Crystal	Space group	Method	Result
BaSrRh2N2	P-4m2	DFT (r2SCAN)	field gradient Vzz (Ba) -15.3 ×10²¹ V/m²; field gradient's asymmetry (Ba) 0.00; quadrupole coupling size (Ba) 87.1 MHz; highest NQR line (Ba) 43.6 MHz; field gradient Vzz (Sr) -4.16 ×10²¹ V/m²; field gradient's asymmetry (Sr) 0.00
Mg2Pd3Au	Cmmm	DFT (r2SCAN)	field gradient Vzz (Mg) -0.55 ×10²¹ V/m²; field gradient's asymmetry (Mg) 0.85; quadrupole coupling size (Mg) 2.65 MHz; highest NQR line (Mg) 0.718 MHz
RuPdZnSn	Pmmm	DFT (r2SCAN)	field gradient Vzz (Ru) -2.63 ×10²¹ V/m²; field gradient's asymmetry (Ru) 0.60; quadrupole coupling size (Ru) 29.3 MHz; highest NQR line (Ru) 8.28 MHz; field gradient Vzz (Pd) 5.99 ×10²¹ V/m²; field gradient's asymmetry (Pd) 0.91
LiMnTiO4	C2/c	r2SCAN+U	field gradient Vzz (Li) -0.051 ×10²¹ V/m²; field gradient's asymmetry (Li) 0.25; quadrupole coupling size (Li) 0.049 MHz; highest NQR line (Li) 0.025 MHz; field gradient Vzz (Mn) 3.00 ×10²¹ V/m²; field gradient's asymmetry (Mn) 0.61
LaRh2Bi2	P21/m	DFT (r2SCAN)	field gradient Vzz (La) -3.95 ×10²¹ V/m²; field gradient's asymmetry (La) 0.70; quadrupole coupling size (La) 19.7 MHz; highest NQR line (La) 4.00 MHz
NaCaPuCl6	P-31c	r2SCAN+U	field gradient Vzz (Na) 0.104 ×10²¹ V/m²; field gradient's asymmetry (Na) 0.45; quadrupole coupling size (Na) 0.262 MHz; highest NQR line (Na) 0.135 MHz; field gradient Vzz (Ca) 0.73 ×10²¹ V/m²; field gradient's asymmetry (Ca) 0.05
PtZn2In	P63/mmc	DFT (r2SCAN)	field gradient Vzz (Zn) -5.17 ×10²¹ V/m²; field gradient's asymmetry (Zn) 0.00; quadrupole coupling size (Zn) 15.3 MHz; highest NQR line (Zn) 4.58 MHz; field gradient Vzz (In) 31.6 ×10²¹ V/m²; field gradient's asymmetry (In) 0.00
Y2Au4ZnSi3	P-4m2	DFT (r2SCAN)	field gradient Vzz (Y) 3.59 ×10²¹ V/m²; field gradient's asymmetry (Y) 0.70; field gradient Vzz (Zn) -2.60 ×10²¹ V/m²; field gradient's asymmetry (Zn) 0.00; quadrupole coupling size (Zn) 7.66 MHz; highest NQR line (Zn) 2.30 MHz
YCo6Si4	P-6m2	DFT (r2SCAN)	field gradient Vzz (Y) -4.86 ×10²¹ V/m²; field gradient's asymmetry (Y) 0.02
CaBeTeO5	C2/c	DFT (r2SCAN)	field gradient Vzz (Ca) 7.20 ×10²¹ V/m²; field gradient's asymmetry (Ca) 0.38; quadrupole coupling size (Ca) 7.10 MHz; highest NQR line (Ca) 1.50 MHz; field gradient Vzz (Be) 0.094 ×10²¹ V/m²; field gradient's asymmetry (Be) 0.13
La2Au3Sb	Pmm2	DFT (r2SCAN)	field gradient Vzz (Sb) -21.7 ×10²¹ V/m²; field gradient's asymmetry (Sb) 0.33; quadrupole coupling size (Sb) 285 MHz; highest NQR line (Sb) 83.9 MHz
SrCa8Mg4	I4/mmm	DFT (r2SCAN)	field gradient Vzz (Sr) -2.30 ×10²¹ V/m²; field gradient's asymmetry (Sr) 0.00; quadrupole coupling size (Sr) 17.0 MHz; highest NQR line (Sr) 2.83 MHz; field gradient Vzz (Mg) 0.46 ×10²¹ V/m²; field gradient's asymmetry (Mg) 0.54
Ti2PdSi2	C2/m	DFT (r2SCAN)	field gradient Vzz (Pd) -3.46 ×10²¹ V/m²; field gradient's asymmetry (Pd) 0.27; quadrupole coupling size (Pd) 55.2 MHz; highest NQR line (Pd) 16.3 MHz
KBaSbO4	I4mm	DFT (r2SCAN)	field gradient Vzz (K) 0.63 ×10²¹ V/m²; field gradient's asymmetry (K) 0.00; quadrupole coupling size (K) 0.918 MHz; highest NQR line (K) 0.459 MHz; field gradient Vzz (Ba) -5.15 ×10²¹ V/m²; field gradient's asymmetry (Ba) 0.00
Sn2SeS3	R-3m	r2SCAN+rVV10	field gradient Vzz (Se) -6.65 ×10²¹ V/m²; field gradient's asymmetry (Se) 0.00; field gradient Vzz (S) -5.45 ×10²¹ V/m²; field gradient's asymmetry (S) 0.18; quadrupole coupling size (S) 9.15 MHz; highest NQR line (S) 4.60 MHz
NiPdTe2	P-1	DFT (r2SCAN)	field gradient Vzz (Ni) -4.34 ×10²¹ V/m²; field gradient's asymmetry (Ni) 0.56; quadrupole coupling size (Ni) 17.0 MHz; highest NQR line (Ni) 8.93 MHz
Ba2AgP	R-3m	r2SCAN+rVV10	field gradient Vzz (Ba) 3.97 ×10²¹ V/m²; field gradient's asymmetry (Ba) 0.00; quadrupole coupling size (Ba) 22.7 MHz; highest NQR line (Ba) 11.3 MHz; field gradient Vzz (Ag) 0.64 ×10²¹ V/m²; field gradient's asymmetry (Ag) 0.00
Y4Ga2Te	I-42d	DFT (r2SCAN)	field gradient Vzz (Y) -3.67 ×10²¹ V/m²; field gradient's asymmetry (Y) 0.21; field gradient Vzz (Ga) -3.75 ×10²¹ V/m²; field gradient's asymmetry (Ga) 0.60; quadrupole coupling size (Ga) 15.5 MHz; highest NQR line (Ga) 8.20 MHz
La3FeAu	C2/m	DFT (r2SCAN)	field gradient Vzz (Fe) 3.25 ×10²¹ V/m²; field gradient's asymmetry (Fe) 0.24
V4ZnC2Sb	P-6m2	DFT (r2SCAN)	field gradient Vzz (Sb) -23.9 ×10²¹ V/m²; field gradient's asymmetry (Sb) 0.09; quadrupole coupling size (Sb) 314 MHz; highest NQR line (Sb) 94.1 MHz
Be(NO3)2·4H2O	I-42d	r2SCAN+rVV10	field gradient Vzz (N) 0.36 ×10²¹ V/m²; field gradient's asymmetry (N) 0.92; quadrupole coupling size (N) 0.176 MHz; highest NQR line (N) 0.173 MHz; field gradient Vzz (Be) 0.00 ×10²¹ V/m²
Sc3CuSi3	C2/m	DFT (r2SCAN)	field gradient Vzz (Cu) 1.51 ×10²¹ V/m²; field gradient's asymmetry (Cu) 0.40; quadrupole coupling size (Cu) 8.02 MHz; highest NQR line (Cu) 4.12 MHz
Cs2LiAlBi2	Ibam	r2SCAN+rVV10	field gradient Vzz (Cs) -2.17 ×10²¹ V/m²; field gradient's asymmetry (Cs) 0.37; quadrupole coupling size (Cs) 0.180 MHz; highest NQR line (Cs) 0.038 MHz; field gradient Vzz (Li) 0.082 ×10²¹ V/m²; field gradient's asymmetry (Li) 0.43
CaPO3F·2H2O	P-1	r2SCAN+rVV10	field gradient Vzz (Ca) 1.47 ×10²¹ V/m²; field gradient's asymmetry (Ca) 0.27; quadrupole coupling size (Ca) 1.45 MHz; highest NQR line (Ca) 0.308 MHz; field gradient Vzz (P) 8.16 ×10²¹ V/m²; field gradient's asymmetry (P) 0.15